DFT results

At the r2SCAN level, Bi2Ca4O9 (P-3c1, #165) shows a κ_lat along the a axis at room temperature from the phonon Boltzmann equation in r2SCAN of 6.07 W/(m K), a lattice thermal cond. κ_latt ∥ b (T = 300 K, r2SCAN, Boltzmann eq.) of 6.07 W/(m K), a lattice thermal conductivity along [001] at room temperature obtained by solving the BTE with r2SCAN force constants of 5.23 W/(m K), a phonon MFP at 50% of cumulative κL at room temperature from the Boltzmann transport equation with r2SCAN of 71.9 nm, an isotopically pure average lattice thermal conductivity at room temperature (r2SCAN, BTE) of 5.83 W/(m K) and a four-phonon scattering rate of heat-carrying phonons normalized to their total rate at room temperature (Boltzmann equation, r2SCAN functional) of 3.3 %.
According to r²SCAN+rVV10, Ge2Se3 (R-3m, #166) (remark: without scattering by electrons; metallic, and in good metals electrons carry most of the heat; the lattice part leaves out scattering by electrons, so may be too high) has a κ_lat along the a axis at room temperature from the phonon Boltzmann equation in r2SCAN of 3.96 W/(m K), a lattice thermal cond. κ_latt ∥ b (T = 300 K, r2SCAN, Boltzmann eq.) of 3.96 W/(m K), a lattice thermal conductivity along [001] at room temperature obtained by solving the BTE with r2SCAN force constants of 0.81 W/(m K), an isotopically pure average lattice thermal conductivity at room temperature (r2SCAN, BTE) of 2.95 W/(m K) and a largest principal value of the lattice thermal conductivity tensor at room temperature from r²SCAN with van der Waals interactions of 4.0 W/(m K).
According to r²SCAN+rVV10, CdLaCsTe3 (Cmcm, #63) has a κ_lat along the a axis at room temperature from the phonon Boltzmann equation in r2SCAN of 1.33 W/(m K), a lattice thermal cond. κ_latt ∥ b (T = 300 K, r2SCAN, Boltzmann eq.) of 0.38 W/(m K), a lattice thermal conductivity along [001] at room temperature obtained by solving the BTE with r2SCAN force constants of 0.84 W/(m K), a phonon MFP at 50% of cumulative κL at room temperature from the Boltzmann transport equation with r2SCAN of 13.2 nm, an isotopically pure average lattice thermal conductivity at room temperature (r2SCAN, BTE) of 0.85 W/(m K) and a four-phonon scattering rate of heat-carrying phonons normalized to their total rate at room temperature (Boltzmann equation, r2SCAN functional) of 14.3 %.
According to r2SCAN, zinc blende MgS has a κ_lat along the a axis at room temperature from the phonon Boltzmann equation in r2SCAN of 43.27 W/(m K), a lattice thermal cond. κ_latt ∥ b (T = 300 K, r2SCAN, Boltzmann eq.) of 43.27 W/(m K), a lattice thermal conductivity along [001] at room temperature obtained by solving the BTE with r2SCAN force constants of 43.27 W/(m K), a phonon MFP at 50% of cumulative κL at room temperature from the Boltzmann transport equation with r2SCAN of 65.4 nm, an isotopically pure average lattice thermal conductivity at room temperature (r2SCAN, BTE) of 45.95 W/(m K) and a four-phonon scattering rate of heat-carrying phonons normalized to their total rate at room temperature (Boltzmann equation, r2SCAN functional) of 11.9 %.
At the r2SCAN level, ScO2 (C2/m, #12) shows a κ_lat along the a axis at room temperature from the phonon Boltzmann equation in r2SCAN of 26.30 W/(m K), a lattice thermal cond. κ_latt ∥ b (T = 300 K, r2SCAN, Boltzmann eq.) of 24.48 W/(m K), a lattice thermal conductivity along [001] at room temperature obtained by solving the BTE with r2SCAN force constants of 22.37 W/(m K), a phonon MFP at 50% of cumulative κL at room temperature from the Boltzmann transport equation with r2SCAN of 26.9 nm, an isotopically pure average lattice thermal conductivity at room temperature (r2SCAN, BTE) of 24.40 W/(m K) and a four-phonon scattering rate of heat-carrying phonons normalized to their total rate at room temperature (Boltzmann equation, r2SCAN functional) of 3.9 %.
According to r2SCAN, Zn2Na3SbO6 (C2/m, #12) has a κ_lat along the a axis at room temperature from the phonon Boltzmann equation in r2SCAN of 5.71 W/(m K), a lattice thermal cond. κ_latt ∥ b (T = 300 K, r2SCAN, Boltzmann eq.) of 5.51 W/(m K), a lattice thermal conductivity along [001] at room temperature obtained by solving the BTE with r2SCAN force constants of 4.15 W/(m K), a phonon MFP at 50% of cumulative κL at room temperature from the Boltzmann transport equation with r2SCAN of 23.4 nm, an isotopically pure average lattice thermal conductivity at room temperature (r2SCAN, BTE) of 5.12 W/(m K) and a four-phonon scattering rate of heat-carrying phonons normalized to their total rate at room temperature (Boltzmann equation, r2SCAN functional) of 8.7 %.
At the r2SCAN level, Zn2Ge2AsP3 (C2, #5) shows a κ_lat along the a axis at room temperature from the phonon Boltzmann equation in r2SCAN of 27.23 W/(m K), a lattice thermal cond. κ_latt ∥ b (T = 300 K, r2SCAN, Boltzmann eq.) of 26.57 W/(m K), a lattice thermal conductivity along [001] at room temperature obtained by solving the BTE with r2SCAN force constants of 28.75 W/(m K), a phonon MFP at 50% of cumulative κL at room temperature from the Boltzmann transport equation with r2SCAN of 357.1 nm, an isotopically pure average lattice thermal conductivity at room temperature (r2SCAN, BTE) of 29.41 W/(m K) and a four-phonon scattering rate of heat-carrying phonons normalized to their total rate at room temperature (Boltzmann equation, r2SCAN functional) of 7.2 %.
At the r2SCAN level, GaNd3O6 (Cmc21, #36) shows a κ_lat along the a axis at room temperature from the phonon Boltzmann equation in r2SCAN of 4.42 W/(m K), a lattice thermal cond. κ_latt ∥ b (T = 300 K, r2SCAN, Boltzmann eq.) of 3.82 W/(m K), a lattice thermal conductivity along [001] at room temperature obtained by solving the BTE with r2SCAN force constants of 5.80 W/(m K), a phonon MFP at 50% of cumulative κL at room temperature from the Boltzmann transport equation with r2SCAN of 66.7 nm, an isotopically pure average lattice thermal conductivity at room temperature (r2SCAN, BTE) of 4.71 W/(m K) and a four-phonon scattering rate of heat-carrying phonons normalized to their total rate at room temperature (Boltzmann equation, r2SCAN functional) of 5.4 %.
According to r2SCAN, Ca2ZnN2 (I4/mmm) has a κ_lat along the a axis at room temperature from the phonon Boltzmann equation in r2SCAN of 10.66 W/(m K), a lattice thermal cond. κ_latt ∥ b (T = 300 K, r2SCAN, Boltzmann eq.) of 10.66 W/(m K), a lattice thermal conductivity along [001] at room temperature obtained by solving the BTE with r2SCAN force constants of 14.93 W/(m K), a phonon MFP at 50% of cumulative κL at room temperature from the Boltzmann transport equation with r2SCAN of 28.5 nm, an isotopically pure average lattice thermal conductivity at room temperature (r2SCAN, BTE) of 12.94 W/(m K) and a four-phonon scattering rate of heat-carrying phonons normalized to their total rate at room temperature (Boltzmann equation, r2SCAN functional) of 6.0 %.
At the r2SCAN level, Hf2Ba3O7 (I4/mmm, #139) shows a κ_lat along the a axis at room temperature from the phonon Boltzmann equation in r2SCAN of 5.06 W/(m K), a lattice thermal cond. κ_latt ∥ b (T = 300 K, r2SCAN, Boltzmann eq.) of 5.06 W/(m K), a lattice thermal conductivity along [001] at room temperature obtained by solving the BTE with r2SCAN force constants of 2.67 W/(m K), a phonon MFP at 50% of cumulative κL at room temperature from the Boltzmann transport equation with r2SCAN of 17.1 nm, an isotopically pure average lattice thermal conductivity at room temperature (r2SCAN, BTE) of 4.27 W/(m K) and a four-phonon scattering rate of heat-carrying phonons normalized to their total rate at room temperature (Boltzmann equation, r2SCAN functional) of 15.6 %.
At the r2SCAN level, MgSnO3 (R3c) shows a κ_lat along the a axis at room temperature from the phonon Boltzmann equation in r2SCAN of 16.56 W/(m K), a lattice thermal cond. κ_latt ∥ b (T = 300 K, r2SCAN, Boltzmann eq.) of 16.56 W/(m K), a lattice thermal conductivity along [001] at room temperature obtained by solving the BTE with r2SCAN force constants of 20.48 W/(m K), a phonon MFP at 50% of cumulative κL at room temperature from the Boltzmann transport equation with r2SCAN of 90.7 nm, an isotopically pure average lattice thermal conductivity at room temperature (r2SCAN, BTE) of 18.35 W/(m K) and a four-phonon scattering rate of heat-carrying phonons normalized to their total rate at room temperature (Boltzmann equation, r2SCAN functional) of 3.0 %. Experiment gives MgSnO3 (phase not stated) a thermal conductivity of 0.0808 W/(cm K) (321.7 K, bulk density 5.18 g/cm3, water absorption 0.26%) and a thermal conductivity of 0.0761 W/(cm K) (317.3 K, bulk density 5.18 g/cm3, water absorption 0.26%).
According to r2SCAN, langasite-type TaAl3Sr3Si2O14 has a κ_lat along the a axis at room temperature from the phonon Boltzmann equation in r2SCAN of 2.13 W/(m K), a lattice thermal cond. κ_latt ∥ b (T = 300 K, r2SCAN, Boltzmann eq.) of 2.13 W/(m K), a lattice thermal conductivity along [001] at room temperature obtained by solving the BTE with r2SCAN force constants of 3.16 W/(m K), a phonon MFP at 50% of cumulative κL at room temperature from the Boltzmann transport equation with r2SCAN of 13.5 nm, an isotopically pure average lattice thermal conductivity at room temperature (r2SCAN, BTE) of 2.49 W/(m K) and a four-phonon scattering rate of heat-carrying phonons normalized to their total rate at room temperature (Boltzmann equation, r2SCAN functional) of 13.8 %.
According to r2SCAN, Na5SiAs3 (P21/c, #14) has a κ_lat along the a axis at room temperature from the phonon Boltzmann equation in r2SCAN of 0.78 W/(m K), a lattice thermal cond. κ_latt ∥ b (T = 300 K, r2SCAN, Boltzmann eq.) of 0.64 W/(m K), a lattice thermal conductivity along [001] at room temperature obtained by solving the BTE with r2SCAN force constants of 0.64 W/(m K), a phonon MFP at 50% of cumulative κL at room temperature from the Boltzmann transport equation with r2SCAN of 6.8 nm, an isotopically pure average lattice thermal conductivity at room temperature (r2SCAN, BTE) of 0.68 W/(m K) and a four-phonon scattering rate of heat-carrying phonons normalized to their total rate at room temperature (Boltzmann equation, r2SCAN functional) of 20.0 %.
According to r2SCAN, SrLi2SiO4 (P3121, #152) has a κ_lat along the a axis at room temperature from the phonon Boltzmann equation in r2SCAN of 3.90 W/(m K), a lattice thermal cond. κ_latt ∥ b (T = 300 K, r2SCAN, Boltzmann eq.) of 3.90 W/(m K), a lattice thermal conductivity along [001] at room temperature obtained by solving the BTE with r2SCAN force constants of 3.85 W/(m K), a phonon MFP at 50% of cumulative κL at room temperature from the Boltzmann transport equation with r2SCAN of 28.7 nm, an isotopically pure average lattice thermal conductivity at room temperature (r2SCAN, BTE) of 3.91 W/(m K) and a four-phonon scattering rate of heat-carrying phonons normalized to their total rate at room temperature (Boltzmann equation, r2SCAN functional) of 4.1 %.
According to r²SCAN+rVV10, ordered Hg0.2Cd0.8Te (R3m, #160) has a κ_lat along the a axis at room temperature from the phonon Boltzmann equation in r2SCAN of 1.46 W/(m K), a lattice thermal cond. κ_latt ∥ b (T = 300 K, r2SCAN, Boltzmann eq.) of 1.46 W/(m K), a lattice thermal conductivity along [001] at room temperature obtained by solving the BTE with r2SCAN force constants of 0.99 W/(m K), a phonon MFP at 50% of cumulative κL at room temperature from the Boltzmann transport equation with r2SCAN of 22.1 nm, an isotopically pure average lattice thermal conductivity at room temperature (r2SCAN, BTE) of 1.31 W/(m K) and a four-phonon scattering rate of heat-carrying phonons normalized to their total rate at room temperature (Boltzmann equation, r2SCAN functional) of 39.0 %.
At the r²SCAN+rVV10 level, InSn2Sb (I-42d) (remark: without scattering by electrons; metallic, and in good metals electrons carry most of the heat; the lattice part leaves out scattering by electrons, so may be too high) shows a κ_lat along the a axis at room temperature from the phonon Boltzmann equation in r2SCAN of 8.43 W/(m K), a lattice thermal cond. κ_latt ∥ b (T = 300 K, r2SCAN, Boltzmann eq.) of 8.43 W/(m K), a lattice thermal conductivity along [001] at room temperature obtained by solving the BTE with r2SCAN force constants of 8.02 W/(m K), an isotopically pure average lattice thermal conductivity at room temperature (r2SCAN, BTE) of 8.40 W/(m K) and a largest eigenvalue of κ_lat (r2SCAN, phonon BTE, T = 300 K) of 8.43 W/(m K).